Computed values

With r2SCAN, we obtain for LaPtAuZn2 (space group P4/nmm) a calculated VBM–CBM gap of 0.00 eV.